Computed values

Formula; Symmetry; System; Theory; Remark; Result
4H-SiC; -; V_Si–Al_Si, Si(h) and Si(k) sites, total magnetization 2 μ_B (q = -1) and 3 μ_B (q = -2); r²SCAN; "the same atoms are lower as another defect; the spin is unsure; may be a broken-symmetry spin state; the pair isn't bound at some charges; such barriers missed their lab check, and real ones can be far lower"; "classical capture barrier from the configuration-coordinate curves (electron capture at charge -1) 1.37 eV; Marcus capture barrier (electron capture at charge -1) 1.39 eV; classical capture barrier from the configuration-coordinate curves (hole capture at charge -2) 1.55 eV; Marcus capture barrier (hole capture at charge -2) 1.37 eV"
beta-Si3N4; P6_3/m; O_i–P_Si, net magnetization 1 μB (q = -2), 0 μB (q = -3), metastable geometry for q = -2; r²SCAN; "it has rearranged away from the named sites; one charge is never the lowest (negative U); such barriers missed their lab check, and real ones can be far lower"; "classical capture barrier from the configuration-coordinate curves (electron capture at charge -2) 0.20 eV; Marcus capture barrier (electron capture at charge -2) 0.33 eV; Marcus capture barrier (hole capture at charge -3) 0.44 eV"
zinc-blende SiGe; F-43m; B on Si's site next to a vacancy of Si, an ordered alloy, net spin 2 μB at charge -1 and 1 μB at charge -2; r²SCAN; "the spin is unsure; the pair isn't bound at some charges; from an extrapolated curve; such barriers missed their lab check, and real ones can be far lower"; classical capture barrier from the configuration-coordinate curves (hole capture at charge -2) 0.45 eV
rutile TiO2; P4_2/mnm; Au_Ti, spin magnetic moments of 0 and 1 μB in charge states -1 and -2, respectively; HSE06; "depends on the cell's size; the host also self-traps holes; a lower state was found; such barriers missed their lab check, and real ones can be far lower"; "classical capture barrier from the configuration-coordinate curves (hole capture at charge -2) 0.36 eV; Marcus capture barrier (hole capture at charge -2) 0.38 eV"
alpha-quartz SiO2; -; Zr_Si–Al_Si, spin magnetic moments of 1 and 0 μB in charge states 0 and -1, respectively; r²SCAN; "the pair isn't bound at some charges; from an extrapolated curve; such barriers missed their lab check, and real ones can be far lower"; "classical capture barrier from the configuration-coordinate curves (electron capture at charge 0) 2.28 eV; classical capture barrier from the configuration-coordinate curves (hole capture at charge -1) 0.03 eV; Marcus capture barrier (hole capture at charge -1) 0.00 eV"
HfZrO4; Pc; Ti_Hf, spin magnetic moments of 0 and 1 μB in charge states 0 and -1, respectively; HISS; such barriers missed their lab check, and real ones can be far lower; "classical capture barrier from the configuration-coordinate curves (electron capture at charge 0) 0.37 eV; Marcus capture barrier (electron capture at charge 0) 0.39 eV"
A-type La2O3; -; C_O, net magnetization 1 μB (q = +5), 0 μB (q = +4), metastable geometry for q = +5; HISS; "it has rearranged away from the named sites; one charge is never the lowest (negative U); an unsure charge correction; from an extrapolated curve; such barriers missed their lab check, and real ones can be far lower"; classical capture barrier from the configuration-coordinate curves (electron capture at charge +5) 1.31 eV
zinc-blende ZnSe; F-43m; Fe on Zn's site, net spin 5 μB at charge +1 and 4 μB at charge 0; HISS; such barriers missed their lab check, and real ones can be far lower; "classical capture barrier from the configuration-coordinate curves (hole capture at charge 0) 0.04 eV; Marcus capture barrier (hole capture at charge 0) 0.04 eV"
c-Si; -; S_Si–C_Si, spin magnetic moments of 1 and 0 μB in charge states +1 and 0, respectively; HSE06; "from an extrapolated curve; such barriers missed their lab check, and real ones can be far lower"; classical capture barrier from the configuration-coordinate curves (hole capture at charge 0) 0.28 eV
monoclinic ZrO2; P2_1/c; vanadium on the Zr site, spin magnetic moments of 1 and 2 μB in charge states 0 and -1, respectively; HSE06; "the carrier changes its orbital on the way; the host also self-traps holes; from an extrapolated curve; such barriers missed their lab check, and real ones can be far lower"; classical capture barrier from the configuration-coordinate curves (hole capture at charge -1) 0.84 eV
zinc-blende GaAs; F-43m; interstitial Au, net spin 1 μB at charge 0 and 0 μB at charge -1, in a metastable form at charge -1; HISS; "one charge is never the lowest (negative U); such barriers missed their lab check, and real ones can be far lower"; "classical capture barrier from the configuration-coordinate curves (electron capture at charge 0) 0.00 eV; Marcus capture barrier (electron capture at charge 0) 0.00 eV"
zinc-blende InP; F-43m; Ni_In, spin magnetic moments of 3 and 2 μB in charge states 0 and -1, respectively; HISS; "a lower electronic state was found; a real capture probably passes through an excited state; the carrier changes its orbital on the way; such barriers missed their lab check, and real ones can be far lower"; "classical capture barrier from the configuration-coordinate curves (hole capture at charge -1) 0.00 eV; Marcus capture barrier (hole capture at charge -1) 0.00 eV"
bixbyite In2O3; Ia-3; Ti on In's site next to a vacancy of In, on the In site with 6 O neighbours at a mean 2.18 Å and the In site with 6 O neighbours at a mean 2.19 Å, net spin 1 μB at charge +1 and 0 μB at charge 0; HISS; "one charge is never the lowest (negative U); the host also self-traps holes; such barriers missed their lab check, and real ones can be far lower"; "classical capture barrier from the configuration-coordinate curves (hole capture at charge 0) 0.11 eV; Marcus capture barrier (hole capture at charge 0) 0.09 eV"
monoclinic HfO2; P2_1/c; Nb_Hf–In_Hf, net magnetization 1 μB (q = -1), 2 μB (q = -2), metastable geometry for q = -1; DD-r2SCAN; "the pair isn't bound at some charges; such barriers missed their lab check, and real ones can be far lower"; "classical capture barrier from the configuration-coordinate curves (electron capture at charge -1) 0.08 eV; Marcus capture barrier (electron capture at charge -1) 0.07 eV"
alpha-Al2O3; -; Mo_Al, spin magnetic moments of 2 and 1 μB in charge states -1 and -2, respectively; DD-r2SCAN; such barriers missed their lab check, and real ones can be far lower; "classical capture barrier from the configuration-coordinate curves (electron capture at charge -1) 0.00 eV; Marcus capture barrier (electron capture at charge -1) 0.00 eV"
hexagonal GaN; -; V_Ga–Ca_Ga, spin magnetic moments of 2 and 1 μB in charge states -2 and -3, respectively; HISS; "one charge is never the lowest (negative U); the pair isn't bound at some charges; from an extrapolated curve; such barriers missed their lab check, and real ones can be far lower"; "classical capture barrier from the configuration-coordinate curves (electron capture at charge -2) 0.24 eV; classical capture barrier from the configuration-coordinate curves (hole capture at charge -3) 1.37 eV"